Simulation summary

| compound | symmetry | system | theory | median mean free path (MFP) of heat-conducting phonons [nm] | median heat-carrier speed [km/s] | median lifetime of heat-carrying phonons [ps] |
|---|---|---|---|---|---|---|
| InNbTeO5(TeO3) | Pca21 | T/K = 600 | r2SCAN meta-GGA | 1.7 | 1.8 | 1.1 |
| hexagonal WSi2 | - | T/K = 300 | r2SCAN meta-GGA | 73 | 3.7 | 17 |